Computed values

r²SCAN run on tetragonal InIr₂Zr₂ [P4/mbm] finished: formation energy = -0.81 eV/atom
r²SCAN+rVV10 run on monoclinic LaAsSe [P2₁/m] finished: formation energy = -1.80 eV/atom